DFT results

Compound & Space group & Case & Method & Remark & Result \\
\hline
C₄H₁₀Br₂AuN₁₀ & P1̄, no. 2 & - & DFT-r2SCAN & doubtful: it includes the strain energy of another functional's geometry & formation energy 0.0 eV per atom \\
AuCsS$_2$ & Cmcm, #63 & - & DFT-PBEsol & - & electron effective mass 0.72 electron masses \\
GePb$_5$S$_3$Se$_3$ & P4/mmm, #123 & fixed Pb$_5$SnSe$_3$S$_3$ cell & PET-MAD-S 1.6 (machine-learned potential) & - & bulk modulus 47 GPa \\
BaCo$_2$O$_5$Y & P4/mmm, #123 & opposite spins on successive (001) layers & DFT-PBEsol & - & density of states within about 0.2 eV of the Fermi level 0.846 states/eV per atom; largest spin moment on one atom 1.452 μB; energy relative to the ferromagnetic start -23.68 meV per Co atom \\
Ti8CoZn3 & P4/mmm & - & AM05 & - & density of states within about 0.4 eV of the Fermi level 0.886 states/eV per atom; largest spin moment on one atom 0.010 μB \\
CrRhPd6 & P4/mmm & -2% biaxial strain in the (110) plane & DFT-r2SCAN & doubtful & magnetic moment 0.0 μB per atom \\
Ta2WVS8 & Imm2 & at 1 GPa & r²SCAN+D3(BJ) & - & density of states within about 0.4 eV of the Fermi level 0.515 states/eV per atom \\
Ag$_2$AsBaSbSr & Imm2, #44 & - & DFT-PBEsol & - & formation energy -0.8 eV per atom \\
Cu$_8$V & I4/mmm, #139 & +4.5% uniaxial strain parallel to [001] & PBEsol+DMFT & not the ground state & calculated band gap 0.0 eV \\
As$_3$Ga$_7$N$_3$Sb & Imm2, #44 & +2% uniaxial strain parallel to [100] & DFT-HSE06 & - & calculated band gap 0.0 eV \\
ordered Cs$_{1.5}$Rb$_{0.5}$Se & I-42d, #122 & - & DFT (LDA) & doubtful: it includes the strain energy of another functional's geometry & energy relative to the P-4m2 order -1.627 meV/atom \\
neptunium diantimonide & Cmce, #64 & - & DFT-PBEsol & - & lattice constant a 6.092 Å; lattice constant b 6.041 Å; lattice constant c 16.80 Å; density 10.32 g/cm³; mean distance to the nearest neighbour 3.011 Å \\